Computed values

1. bare TiN(100) surface, reaction Mo(CO)6 → Mo(CO)5* + CO* at a full inhibitor layer of (dimethylamino)dimethyl(octyl)silane (bound by SiMe2(nOct)(NMe2) → SiC12H28N* + ½ H2; 1.1 per nm²), 1.78 nm² supercell: r²SCAN+rVV10 (remark: not checked against measurements; from a constrained structure, not a true saddle) ETS relative to the separated reactants -0.91 eV, activation energy from the adsorbed state 0.28 eV, inhibitor-induced shift in transition-state energy (inhibited minus uninhibited surface, each at its best site) 0.17 eV
2. dried a-SiO2 with strained, exposed Si sites and 1.4 free OH/nm², bis(ethylcyclopentadienyl)ruthenium adsorbed on a full inhibitor layer of aniline (bound by aniline → C6H6N* + H*; 1.4 per nm²), less one molecule per cell,, 1.45 nm² supercell: transition-state theory on rev-vdW-DF2//r²SCAN+rVV10 (remark: not checked against measurements; crowded by its periodic images; one patch of a glass that a learned potential made; the slab has a lower form; with estimated vibrations) Arrhenius activation energy for molecular desorption (250 °C) 0.89 eV, log10 of the rate coefficient for molecular desorption in s⁻¹ at 150 °C 7.6, log10 of the rate coefficient for molecular desorption in s⁻¹ at 250 °C 9.7, log10 of the rate coefficient for molecular desorption in s⁻¹ at 350 °C 11.0
3. H/Si(110) (1 H on each first-layer Si), reaction Si-H* + HfCp(NMe2)3 → Si-Hf(C5H5)(NMe2)2* + HNMe2 (HfCp(NMe2)3 = (cyclopentadienyl)tris(dimethylamido)hafnium), 1.25 nm² supercell: r²SCAN+rVV10 (remark: this method missed its lab check on barriers; a higher saddle may lie on the way) activation energy from the adsorbed state 0.66 eV, ETS relative to the separated reactants 0.05 eV
4. clean platinum (111) surface, reaction [C2H3O2]* + HfCl4 → Cl* + [C2H3O2]HfCl3* at a full inhibitor layer of acetic acid (bound by AcOH → C2H3O2* + ½ H2; 7.2 per nm²), at a gas pressure of 10 Pa, in a 1.67 nm² simulation cell: transition-state theory on optB88-vdW//r²SCAN+rVV10 (remark: not checked against measurements; an inhibitor lifts off the surface, over an unknown barrier; an unconfirmed saddle; includes a rearrangement of the surface; with estimated vibrations) log10 of the rate constant of the reverse reaction in s⁻¹ at 250 °C 3.3
5. amorphous MoO3 surface bearing 4.1 OH groups per square nanometer, a model of the native oxide on Mo metal, reaction C4H10O3P* + H2 → BuPO3H2 + H* at a full inhibitor layer of butylphosphonic acid (bound by BuPO3H2 + OH* → PC4H10O3* + H2O; 3.4 per nm²), 1.46 nm² supercell: r²SCAN+rVV10 (remark: this method missed its lab check on layers' densities and losses; one patch of a glass that a learned potential made; the reference surface relaxed to a lower form) energy of the separated products relative to the separated reactants 2.05 eV
6. (0001)-oriented hexagonal La2O3 with a hydroxyl-terminated surface carrying 10.0 OH sites per nm², reaction O-H* + Ru(EtCp)2 → O-Ru(EtCp)* + EtCpH (Ru(EtCp)2 = bis(ethylcyclopentadienyl)ruthenium) at a full inhibitor layer of aniline (bound by aniline + OH* → C6H6N* + H2O; 3.3 per nm²), less one molecule per cell,, at a gas pressure of 10 Pa, in a 1.20 nm² simulation cell: transition-state theory on r²SCAN+rVV10 (remark: not checked against measurements; the slab has a lower form; the surface has many forms, and lower ones may exist; with estimated vibrations) activation energy for reaction out of the adsorbed state from the Arrhenius equation at 250 °C 2.62 eV, log10(ν / s⁻¹) of the reaction out of the adsorbed state at 250 °C 12.8, log10(k/s⁻¹) from the adsorbed state at 250 °C -12.4, base-10 logarithm of the reactive sticking coefficient, 250 °C -22.6
7. clean c-TaN(100), distorted, reaction SiMe3(NMe2) → C5H14NSi* + H* (by C-H scission, on the surface's metal atoms; SiMe3(NMe2) = (dimethylamino)trimethylsilane), 1.54 nm² supercell: optB88-vdW//r²SCAN+rVV10 (remark: r2SCAN+rVV10 missed its lab check on barriers; a structure isn't fully relaxed; its electronic state is in doubt; the ideal slab's distortion is peculiar to this cell) activation energy from the adsorbed state 0.75 eV, ETS relative to the separated reactants -0.49 eV
8. a-HfO2 with a surface OH coverage of 6.7 per nm², reaction C4H11O3Si* + H2O → Si(nBu)(OH)3 + OH* at a full inhibitor layer of butyltrihydroxysilane (bound by Si(nBu)(OH)3 + OH* → SiC4H11O3* + H2O; 4.2 per nm²), 1.19 nm² supercell: ωB97M-V//r²SCAN+rVV10 (remark: r2SCAN+rVV10 missed its lab check on layers' densities and losses; one patch of a glass that a learned potential made; the reference surface relaxed to a lower form) reaction energy from the separated reactants to the adsorbed products -0.07 eV, energy of the separated products relative to the separated reactants 1.43 eV, by-product desorption energy 1.51 eV
9. w-CoO(0001) with a bridging OH density of 5.7 × 10¹⁴ cm⁻² (Co native oxide model), MoO2Cl2 adsorbed on a full inhibitor layer of acetylacetone (enol) (bound by Hacac + OH* → C5H7O2* + H2O; 2.8 per nm²), less one molecule per cell,, at a gas pressure of 10 Pa, in a 1.40 nm² simulation cell: transition-state theory on optB88-vdW//r²SCAN+rVV10 (remark: not checked against measurements; this method nearly closes the oxide's gap; with estimated vibrations) base-10 logarithm of the equilibrium fractional coverage of the intact adsorbate at 400 °C, without reactions 0.0
10. clean tungsten (110) surface, reaction C3H7O* → C3H7* + O* at a full inhibitor layer of isopropanol (bound by iPrOH → C3H7O* + ½ H2; 4.0 per nm²), 1.48 nm² supercell: RPBE//r²SCAN+rVV10 (remark: r2SCAN+rVV10 missed its lab check on layers' densities and losses; a higher saddle may lie on the way; an unconfirmed saddle; its electronic state is in doubt) kinetic barrier 0.68 eV
11. hydroxylated monoclinic ZrO2(-111), with 4.5 bridging OH per nm², carrying the product of O-H* + MoO2(acac)2 → O-MoO2(acac)* + Hacac, reaction MoO2(acac)* + H2 → MoHO(OH)(acac)*, 1.33 nm² supercell: r²SCAN+rVV10 H–O separation at the saddle point for the bond that forms 1.25 Å, Mo–H separation at the saddle point for the bond that forms 1.95 Å, interatomic H–H distance at the TS for a bond that breaks 1.00 Å, lower limit of the transition-state imaginary frequency 1378 cm^-1
12. OH-terminated a-WO3 (4.1 OH/nm²) as a model for tungsten native oxide, reaction O-H* + Hf(NMe2)4 → O-Hf(NMe2)3* + HNMe2 (Hf(NMe2)4 = tetrakis(dimethylamido)hafnium) at a full inhibitor layer of 3-hexyne (bound by hexyne + H* → C6H11*; 2.7 per nm²), less one molecule per cell,, 1.46 nm² supercell: rev-vdW-DF2//r²SCAN+rVV10 (remark: not checked against measurements; one patch of a glass that a learned potential made; other bonds change too) reaction energy from the separated reactants to the adsorbed products -1.04 eV, energy of the separated products relative to the separated reactants -0.35 eV